Calculations on wurtzite-structure AlN containing 16.7 at.% magnesium and 16.7 at.% zirconium relative to total cations ((0001) film, +2% biaxial strain, one Al32Mg8Zr8N48 SQS) with r2SCAN+rVV10 (remark: the same calculation in HSE06 missed its lab check) yield a computed Eg (counting any defect levels) of 2.2 eV. With DFT (r2SCAN), we obtain for Ga on Al's site next to a vacancy of O in α-Al2O3 (space group R-3c) (charge +2) an avg. Bader charge (2 O sites, 3.2 Å from defect center) of -1.68 e, a Bader charge on a single Al atom at 3.4 Å from the defect centre of 2.52 e, an avg. Bader charge (2 O sites, 3.6 Å from defect center) of -1.68 e and a Bader charge on a single O atom at 3.7 Å from the defect centre of -1.68 e. Calculations on rock salt ZnO with Mg on 33.3% of the cation sites (stress-free, one quasi-random Zn32Mg16O48 cell) with DFT-PBEsol (remark: the same calculation in HSE06 missed its lab check) yield a computed Eg (counting any defect levels) of 1.6 eV. With HSE06-D3(BJ)//r2SCAN+rVV10, we obtain for the reaction LaI* + 2 Cl* → La vacancy + LaCl2I(g) at a top La atom (originally bonded to 8 Cl) on LaCl3 surface with (10-10) orientation (periodic surface cell, 1.96 nm² in area) (remark: not checked against measurements) an energy required for desorption of the etch product of 5.27 eV. With B3LYP-D4/C-PCM, we obtain for the fourth intermediate in the aqueous cleavage of the Si-N bond of Si(NH2)3-NHSi(OH)3 (a cluster model of silicon nitride) by F⁻ (3 further explicit waters, etchant at 1 mol/L, associative path; at this point: adduct) a Si(central)–N(leaving) bond length of 2.077 Å, a new Si–F bond length of 1.718 Å and a ∠(new bond, bond to LG) of 179 degrees. With PBE0-D3(BJ), we obtain for the gas-phase reaction GeMe3(OEt) → GeMe3 + OEt a Ge-O bond length to the leaving ligand in the reactant of 1.792 Å, a total bond order to the leaving ligand (Wiberg-Mayer analysis) of 0.75, a relaxed stretching force constant of the bond being broken of 350 N/m, a Bader charge of the leaving ligand in the reactant of -0.67 e and a ΔE_elec for dissociation into unrelaxed fragments of 396 kJ/mol. With LAK on r2SCAN geometries, we obtain for an O atom (bonded to 1 Ga and 3 Zn; 2.75 Å from the defect) at an O vacancy holding one H (charge -1; as H on metal; the missing O was bonded to 1 Ga and 3 Zn; nearest metals Ga at 1.5 Å, Zn at 1.7 Å, Zn at 1.8 Å, Zn at 2.0 Å and Ga at 3.3 Å) in amorphous gallium-zinc oxide (1:1 Ga:Zn) (remark: such values missed their lab check; a learned potential made the glass; metals trap two of the electrons, and in HSE06 such forms are almost never as stable as charge +1) a ¹⁷O NMR quadrupolar coupling parameter C_Q of 2.07 MHz. With r2SCAN on r2SCAN+rVV10 geometries, we obtain for a surface Ru atom (bonded to H, 6 Al and 4 Ru, and to C of the adsorbate; 0.1 Å above the adsorbate-free surface's top heavy atom) beside reacted SiMe3Cl (split into C2H6Si (on Ru), CH3 (on Ru) and Cl (on Al and Ru)) on clean RuAl(110) (adsorbed at a surface density of 1.00 × 10¹⁴ per cm²) (remark: other products may be lower) a Bader atomic charge q(Ru) in the electronic ground state of -1.65 e and a final-state partial charge on Ru from Bader analysis, including the charge of the core hole of -1.51 e. Calculations on the gas-phase reaction cyclo[CH(CH2CH3)CH2CH2CH2CH2] → cyclo[C(CH2CH3)CH2CH2CH2CH] + H2 with PBE0-D3(BJ) (remark: not checked against measurements) yield a ΔH_rxn at 298 K of 114.2 kJ/mol and a ΔrS at 298 K, 1 bar of 117 J/(mol K). With transition-state theory on ωB97M-V//r2SCAN+rVV10, we obtain for the reaction O-H* + Ru(EtCp)2 → O-Ru(EtCp)* + EtCpH (Ru(EtCp)2 = bis(ethylcyclopentadienyl)ruthenium) at a full inhibitor layer of butylphosphonic acid (bound by BuPO3H2 + OH* → PC4H10O3* + H2O; 0.7 per nm²) on methylated amorphous SiO2 with 2.8 × 10¹⁴ Si-CH3/cm² and 1.4 × 10¹⁴ OH/cm² (SiOCH model) (cell footprint 1.45 nm², gas pressure set to 10 Pa) (remark: not checked against measurements; one patch of a glass that a learned potential made; the slab may have a lower form; with estimated vibrations) a log10 of net reaction events per site per second at 150 °C, disregarding competing reactions of -24.8, a log10 of net reaction events per site per second at 250 °C, disregarding competing reactions of -20.1 and a log10 of net reaction events per site per second at 350 °C, disregarding competing reactions of -17.0. With ωB97M-V//r2SCAN+rVV10, we obtain for O2 adsorbed on Si0.5Ge0.5(100)-(2×1), with one Cl on each dimer atom (coverage 0.82 per nm², reacted: split into 2 × O (on Si), 1 O-O bond opened) (remark: not checked against measurements; one random arrangement of the alloy; other products may be lower) a reaction energy for chemisorption from the gas, with reaction at the surface (negative = exothermic) of -7.93 eV. With DFT (r2SCAN), we obtain for H bound to the C vacancy in hexagonal titanium aluminum carbide (Ti2AlC) (space group P6_3/mmc, no. 194) (remark: not checked against measurements) a log₁₀ cv for 50% H trapping at 100 °C (cv in vacancies per host atom) of -7.2, a log₁₀ cv for 50% H trapping at 400 °C (cv in vacancies per host atom) of -4.2 and a log₁₀ cv for 50% H trapping at 800 °C (cv in vacancies per host atom) of -2.7. With HSE06 on r2SCAN geometries, we obtain for an In atom (neighbours O at 2.05, 2.07, 2.16, 2.17 and 2.22 Å; nearest metal Zn at 2.91 Å; 4.12 Å from the defect) at interstitial H (charge 0; as H on metal; nearest metals Zn at 1.7 Å, In at 2.1 Å, In at 3.0 Å, In at 3.1 Å and In at 3.2 Å) in amorphous In-Zn oxide (In:Zn = 5:1) (remark: a learned potential made the glass; the structure isn't a minimum in HSE06; this method's Ga and In couplings were 30 to 70% too small in two measured radicals; the isotropic part lacks core polarization; this form is never the stable one in HSE06) a ¹¹⁵In isotropic hyperfine coupling constant of -37.3 MHz, a principal ¹¹⁵In hyperfine coupling constant of least magnitude of -35.4 MHz, a principal ¹¹⁵In hyperfine coupling constant of intermediate magnitude of -38.0 MHz and an A_max(¹¹⁵In) (hyperfine principal value of largest magnitude) of -38.6 MHz. Calculations on the gas-phase dissociation BCl3(OH2)⁻ (in loosely held pieces) → BCl2(OH2)⁻ (as loosely held pieces) + Cl with ωB97M-V//ωB97X-D3(BJ) (remark: not checked against measurements) yield a dissociation energy (T = 0 K) of 4.33 eV. With PBEsol on r2SCAN geometries, we obtain for O on N's site at the I2 stacking fault on (0001) in GaN (space group P63mc) (charge +1) (remark: not checked against measurements) a dopant segregation energy at the site closest to the fault plane, taken from the side of the polar fault with the lower dopant energy, negative values meaning segregation is favored of 0.084 eV and a dopant segregation energy at the most favorable site near the fault, taken from the side of the polar fault with the lower dopant energy, negative values meaning segregation is favored of 0.007 eV. Calculations on gaseous RhMe(CO)4⁺ (doublet, cation of: tetracarbonyl(methyl)rhodium) with ωB97X-D3(BJ) yield a Hirshfeld spin population per carbonyl ligand (minimum value) of 0.02 and a max Hirshfeld ρ_spin on one CO ligand of 0.09.